Simulation summary

According to PBEsol ΔSCF on r2SCAN+rVV10 geometries, a C atom (in a molecule with no bond to the surface; bonded to H, 2 C and Ir; C-C 1.43 Å, C-Ir 2.27 Å; one of 4 alike) of intact adsorbed (1,5-cyclooctadiene)(ethylcyclopentadienyl)iridium on α-cristobalite SiO2(101) with 4.9 single silanols per nm² (coverage 0.61 per nm²) (remark: its lab check passed, but had no case like this) has a C 1s BE (vs. E_vac of the adsorbate-free surface, one-point calibration to experiment) of 290.20 eV. At the DFT-r2SCAN level, substitutional P on the N site at a pure-edge threading dislocation (b = a) in AlN (aluminium nitride) (P6_3mc) (Burgers vector 1/3⟨11-20⟩, line along [0001], glide plane (1-100), core structure: 4 ring, one defect per 10.0 Å of line) (remark: this method missed its lab check in Si; the clean core has a lower form, which was corrected for; the core shifts or is rebuilt, so it depends on the defects' spacing) shows a binding energy to the dislocation in charge state 0 (positive = attractive) of 3.90 eV and a binding energy to the dislocation in charge state +1 (positive = attractive) of 4.19 eV. According to RPBE molecular dynamics, one impact of a neutral 25 eV Ar atom on fluorinated monoclinic HfO2(-111), with 18.3 F per nm², after adding 3.1 HF per nm² (normal incidence, aimed 0.1 Å from the highest Hf atom, on a line passing 0.82 Å from an F 1.7 Å above the top and 0.10 Å from an Hf at the top, slab at 0 K) (remark: not checked against measurements; one trajectory, not a mean) has an E_kin(reflected Ar) of 5.75 eV and a reflected Ar energy as a percentage of its incident energy of 23.0 %. At the DFT-HSE06 level, the complex formed by a Sc-for-Zr substitution and a H interstitial in monoclinic zirconium(IV) oxide (charge -1, spin 1/2, about C1 symmetry, nucleus: O with 1 H at 0.98 Å, 1 Sc at 2.14 Å and 2 Zr at 2.22 to 2.24 Å, 2.22 Å from the atom with the most spin) (remark: this charge is never the stable one) shows a ¹⁷O principal hyperfine coupling constant (smallest in magnitude) of 1.08 MHz, a principal component of A(¹⁷O) with the second-largest magnitude of 1.74 MHz, an oxygen-17 hyperfine interaction tensor eigenvalue farthest from zero of -9.74 MHz and an A_iso^core(¹⁷O) of 2.14 MHz. At the DFT-PBEsol level, the solute Mo on the (111) surface of Ir (Fm-3m) (unreconstructed, with the B step (close-packed, with a triangular microfacet), on the vicinal (332) surface with terraces 12.5 Å wide, one Mo per 8.1 Å of step, with Mo attached to the step as an adatom) shows a magnetic moment on the Mo atom of 0.0 μ_B. According to harmonic transition-state theory on rev-vdW-DF2, the reaction RuOF4* + Zn* → RuOF3* + ZnF* on Ru(0001) precovered with 15.7 Zn per nm² (in-plane cell area 1.02 nm²) (remark: this method missed its lab check on clean surfaces' barriers; an adsorbed state may be short-lived; the path may rise further; the barrier may be too low, as DFT didn't follow the whole path; a lower minimum lies just before the saddle; only an estimate, as no saddle converged; may be too fast, as any rise to the separated fragments isn't counted) has a log₁₀(k_1/s⁻¹), forward step, per site with θ = 1 for each adsorbed reactant, T = 200 °C of 13.0, a log₁₀(k_1/s⁻¹), forward step, per site with θ = 1 for each adsorbed reactant, T = 300 °C of 13.1 and a log₁₀(k_1/s⁻¹), forward step, per site with θ = 1 for each adsorbed reactant, T = 400 °C of 13.1. At the DFT-HSE06 level, S on P's site next to a vacancy of Ga in zinc-blende GaP (F-43m) (charge -1, spin 1/2, about Cs symmetry) shows a total spin population on the Ga atoms of 0.10 electrons, a total spin population on the P atoms of 0.90 electrons and a total spin population on the S atoms of 0.00 electrons. According to DFT-PBEsol, P21/c ZrO2 with 6.25% of the cations replaced by Eu, charge-balanced by O vacancies at 1.56% site concentration (fully relaxed, single Zr30Eu2O63 SQS) (remark: not checked against measurements) has an average ion-clamped dielectric constant ε_∞ of 5.21. At the HSE06 ΔSCF on r2SCAN+rVV10 geometries level, an O atom (in C9H21O3Ti; bonded to C and Ti; accepting an H bond from O; one of 3 alike) of the adsorbed product of the step O-H* + Ti(OiPr)4 → O-Ti(OiPr)3* + iPrOH on hydroxyl-terminated α-Al2O3(0001) at a bridging OH coverage of 15.3 nm⁻² (coverage 0.73 × 10¹⁴ cm⁻²) (remark: not checked against measurements; the product may have lower forms) shows a ΔE_B O 1s vs. gas-phase Ti(OiPr)4 O bonded to C and Ti of -1.49 eV. At the r2SCAN+rVV10 level, the reaction Zn-O + H2 → Zn-H + H-O of one molecule with one Zn-O bond in amorphous Zn2SiO4 (at one 1.87 Å bond picked as typical, with the attacked Zn bonded to 4 O, and the leaving O to 1 Si and 2 Zn at angles of 111° and 127° to the bond, before the molecule comes) (remark: a learned potential made the glass) shows an attacked-Zn Bader charge of 1.36 e and a leaving O Bader charge of -1.45 e. At the r2SCAN+rVV10 level, the etch step (*Si)3CF + HF(g) → (*Si)2CHF + *SiF (HF breaking the C-Si back bond) on 4H-SiC(000-1) slab whose top-layer C atoms are each capped with a single F (simulation cell of 0.98 nm²) (remark: not checked against measurements; on the hexagonally stacked one of this polytype's two terraces; other bonds change too) shows a ΔE_rxn from isolated reactants to product of 2.09 eV. At the r2SCAN molecular dynamics level, the recoil ejection of W from the surface of initially clean W(110) with 7.1 F atoms added per nm² (kick along the outward normal to the W atom, which has 10 W-W and 2 W-F bonds to the surface and lies 1.55 Å below the highest atom, 0.85 nm² cell at 0 K, one trajectory after a recoil of 11.98 eV, the departing fragment being the kicked atoms with any ligands that hung on them, less any that have broken away) shows a surface-ward force on the departing fragment at 15.68 fs of 6.29 eV/Å, a surface-ward force on the departing fragment at 33.09 fs of 4.04 eV/Å, a surface-ward force on the departing fragment at 51.88 fs of 2.30 eV/Å, a surface-ward force on the departing fragment at 74.77 fs of 2.85 eV/Å, a surface-ward force on the departing fragment at 97.65 fs of 2.18 eV/Å and a surface-ward force on the departing fragment at 127.07 fs of 2.35 eV/Å. According to HSE06 on r2SCAN geometries, an O atom (bonded to 2 In and 1 Ga; 2.57 Å from the defect) at interstitial H (charge -1; as H on metal; nearest metals Zn at 1.7 Å, In at 2.0 Å, Ga at 3.0 Å, In at 3.3 Å and Zn at 3.4 Å) in amorphous InGaZnO_x (In/Ga/Zn molar ratio 3/2/1) (remark: such values missed their lab check; a learned potential made the glass; usually not the lowest form at this charge; includes a lasting rearrangement of the glass) has a NQCC C_Q for ¹⁷O of 5.66 MHz. At the r2SCAN on r2SCAN+rVV10 geometries level, an Al atom (bonded to H and 2 C, and to N of the surface) of intact adsorbed AlHMe2 on bare TiN(100) surface (coverage 0.86 × 10¹⁴ cm⁻²) shows a ground-state q_Bader(Al) of 2.29 e, an Al Bader charge (core-hole state, incl. hole charge) of 2.31 e and a core-hole-induced increase in the adsorbate's Bader electron count (overestimates CT) of 0.51. At the DFT-r2SCAN level, the complex formed by substitutional P and substitutional P in Ge (germanium) (spin magnetic moments of 1 and 0 μB in charge states +1 and 0, respectively) (remark: the pair isn't bound at some charges; this method missed its lab check) shows an E(+1/0) - E_VBM of 0.21 eV and a donor ionization energy (+1/0) of 0.24 eV. According to DFT-r2SCAN, W on Ta's site in Ta5N6 (P63/mcm) (the lowest of the inequivalent sites) has a Bader charge on W of 1.58 e, a magnetic moment on the W atom of 0 μ_B, a V_rel of 0.3 Å3, a nearest W–N separation of 2.18 Å and a nearest W–Ta separation of 2.77 Å.